Simulation summary

- Ga2PSb (R-3m, no. 166), keeping the In2PSb lattice: GGA-PBEsol average nearest-neighbor distance 2.778 Å, mean bond length between the Ga site and its 6 nearest neighbours 2.899 Å
- body-centered cubic molybdenum, shear strain of +4.5% between the [110] and [001] directions: GGA-PBEsol average nearest-neighbor distance 2.652 Å, d_min(Mo–first shell) 2.652 Å, longest Mo–neighbour distance in the first coordination sphere 2.767 Å
- CuIr (P-3m1), on the lattice of RuIr: GGA-PBEsol average nearest-neighbor distance 2.636 Å, mean bond length between the Cu site and its 12 nearest neighbours 2.673 Å
- RuC2 (Pmmn, no. 59), keeping the RuB2 lattice: GGA-PBEsol average nearest-neighbor distance 1.732 Å, mean bond length between the C site and its 3 nearest neighbours 1.594 Å
- L12 YPt3 (Pm-3m), +2% biaxial strain in the (001) plane, other dimensions held: GGA-PBEsol average nearest-neighbor distance 2.901 Å, d_min(Pt–first shell) 2.901 Å, longest Pt–neighbour distance in the first coordination sphere 2.930 Å
- Cu2AgTi (I-4m2, no. 119), keeping the TiAgAl2 lattice: GGA-PBEsol average nearest-neighbor distance 2.748 Å, mean bond length between the Cu site and its 12 nearest neighbours 2.830 Å
- CdAg2Y (Fm-3m, no. 225), keeping the MgAg2Cd lattice: GGA-PBEsol average nearest-neighbor distance 2.852 Å, mean bond length between the Y site and its 8 nearest neighbours 2.852 Å
- W2IrCu (Pmm2), on the lattice of W2IrPt: GGA-PBEsol average nearest-neighbor distance 2.729 Å, mean bond length between the Cu site and its 12 nearest neighbours 2.752 Å
- AlCu (Pmmn, no. 59), keeping the AgAl lattice: GGA-PBEsol average nearest-neighbor distance 2.663 Å, mean bond length between the Cu site and its 12 nearest neighbours 2.835 Å
- zirconium trialuminide (Pm-3m, no. 221), keeping the ZrIr3 lattice: GGA-PBEsol average nearest-neighbor distance 2.783 Å, mean bond length between the Al site and its 12 nearest neighbours 2.783 Å
- zincblende zinc sulfide, under biaxial strain of +1.6% in the (001) plane, other dimensions fixed: GGA-PBEsol average nearest-neighbor distance 2.342 Å, d_min(S–first shell) 2.342 Å, longest S–neighbour distance in the first coordination sphere 2.342 Å
- SnGeSSe (R3m, no. 160), under biaxial strain of +3% in the (0001) plane, other dimensions fixed: GGA-PBEsol average nearest-neighbor distance 2.753 Å, d_min(Sn–first shell) 2.772 Å, longest Sn–neighbour distance in the first coordination sphere 3.153 Å
- YKS2 (R-3m, no. 166), keeping the KBiS2 lattice: GGA-PBEsol average nearest-neighbor distance 2.890 Å, mean bond length between the Y site and its 6 nearest neighbours 2.774 Å
- Nb2AlC MAX phase (P63/mmc), -4.5% biaxial strain in the (10-10) plane, other dimensions held: GGA-PBEsol average nearest-neighbor distance 2.267 Å, d_min(Nb–first shell) 2.119 Å, longest Nb–neighbour distance in the first coordination sphere 2.147 Å
- TiWC2 (P-4m2, no. 115), keeping the WSiC2 lattice: r²SCAN average nearest-neighbor distance 1.965 Å, mean bond length between the Ti site and its 4 nearest neighbours 1.991 Å
- AlBN2 (P-4m2, no. 115), shear strain of +3% between the [001] and [100] directions: r²SCAN average nearest-neighbor distance 1.699 Å, d_min(Al–first shell) 1.821 Å, longest Al–neighbour distance in the first coordination sphere 1.846 Å
- ScAs (Fm-3m), on the lattice of ScS: GGA-PBEsol average nearest-neighbor distance 2.576 Å, mean bond length between the As site and its 6 nearest neighbours 2.576 Å
- diyttrium carbide (R-3m, no. 166), +3% axial strain along [0001] at fixed cross-section: GGA-PBEsol average nearest-neighbor distance 2.457 Å, d_min(C–first shell) 2.457 Å, longest C–neighbour distance in the first coordination sphere 2.457 Å
- barium selenide (Fm-3m, no. 225), keeping the PbSe lattice: GGA-PBEsol average nearest-neighbor distance 3.051 Å, mean bond length between the Ba site and its 6 nearest neighbours 3.051 Å
- B2 ruthenium aluminide (Pm-3m, no. 221), shear strain of +4.5% between the [110] and [001] directions: GGA-PBEsol average nearest-neighbor distance 2.522 Å, d_min(Ru–first shell) 2.522 Å, longest Ru–neighbour distance in the first coordination sphere 2.632 Å
- TiAl3-type Ga3Ta, keeping the TaAl3 lattice: GGA-PBEsol average nearest-neighbor distance 2.708 Å, mean bond length between the Ga site and its 12 nearest neighbours 2.811 Å
- scheelite-type NaO4Re: GGA-PBEsol (remark: doubtful) average nearest-neighbor distance 1.868 Å, cell parameter along the c axis 11.55 Å, mean bond length between the Re site and its 4 nearest neighbours 1.742 Å; vs experimental value: a = 5.37, c = 11.74 Å (H0_4 type)
- w-aluminum nitride, +3% axial strain along [1-100] at fixed cross-section: GGA-PBEsol average nearest-neighbor distance 1.910 Å, d_min(Al–first shell) 1.910 Å, longest Al–neighbour distance in the first coordination sphere 1.921 Å
- 2H-SiC (P63mc), +1.5% shear strain between [0001] and [11-20]: GGA-PBEsol average nearest-neighbor distance 1.878 Å, d_min(Si–first shell) 1.878 Å, longest Si–neighbour distance in the first coordination sphere 1.896 Å
- Ag2Sc (I4/mmm, no. 139), keeping the ScCu2 lattice: GGA-PBEsol average nearest-neighbor distance 2.680 Å, mean bond length between the Ag site and its 10 nearest neighbours 2.695 Å
- Mo2NbTa (Fm-3m, no. 225), keeping the TaWMo2 lattice: GGA-PBEsol average nearest-neighbor distance 2.743 Å, mean bond length between the Nb site and its 8 nearest neighbours 2.743 Å
- SnSi7 (P3m1, no. 156), keeping the GeSi7 lattice: GGA-PBEsol average nearest-neighbor distance 2.336 Å, mean bond length between the Sn site and its 4 nearest neighbours 2.483 Å
- tantalum diboride (P6/mmm, no. 191), keeping the HfB2 lattice: GGA-PBEsol average nearest-neighbor distance 2.036 Å, mean bond length between the Ta site and its 12 nearest neighbours 2.496 Å
- SnSrGe (P-6m2, no. 187), keeping the SrAlGe lattice: GGA-PBEsol average nearest-neighbor distance 2.783 Å, mean bond length between the Sn site and its 3 nearest neighbours 2.476 Å
- InNa (Fd-3m, no. 227), under biaxial strain of +2.4% in the (001) plane, other dimensions fixed: GGA-PBEsol average nearest-neighbor distance 3.217 Å, d_min(In–first shell) 3.217 Å, longest In–neighbour distance in the first coordination sphere 3.217 Å
- PtCu2W (P4/mmm, no. 123), keeping the WMo2Pt lattice: GGA-PBEsol average nearest-neighbor distance 2.767 Å, mean bond length between the Cu site and its 12 nearest neighbours 2.780 Å
- Pt2Al3 (P-3m1), on the lattice of Pt2Cu3: GGA-PBEsol average nearest-neighbor distance 2.443 Å, Al-site bond distance averaged over the first neighbor shell 2.685 Å